Calculated properties

O10Sn3Zr2 [Cmmm] / rigid-ion Morse (force field) / atomic volume: 12.3 A^3/atom
F4SrZn [P4/mmm] / PBE+D3(BJ) (remark: doubtful: it includes the strain energy of another functional's geometry) / formation energy per atom: -2.97 eV atom⁻¹
B5CY [P4mm] / DFT-PBE / density of states at the Fermi energy: 0.258 states/eV per atom
SnGeRhVSe6, sheet / optB86b-vdW (remark: doubtful) / conduction band minimum below the vacuum level: 4.26 eV
AgLaPb5 [P4/mmm], (001) in-plane biaxial strain of +0.75% / PET-OMAD-S (machine-learned potential) / E_strained − E_unstrained: 0.347 meV atom⁻¹ / mean biaxial stress (tension positive): 0.252 GPa
CdSnSiGeO7 [P1], +1% biaxial strain in the (001) plane / DFT-PBE / distance from O to its farthest first-shell neighbor: 1.786 Å / strain perpendicular to the (001) plane: -1.110 %
BiCuH4 [Cmmm], at 4 gigapascals / rev-vdW-DF2 / atomic volume: 10.6 A^3/atom
B1 InSe / PBE+D3(BJ) / density of electronic states g(E) within roughly 0.2 eV on either side of the Fermi level: 0.487 states/eV per atom / mean magnitude of the group velocity on the Fermi surface: 8.612 10⁵ m/s / modulus of rigidity (Hill average): 14.94 GPa / isotropic Young's modulus in the Voigt–Reuss–Hill (VRH) scheme: 41.25 GPa / total energy with respect to the C2/m structure: 33.18 meV atom⁻¹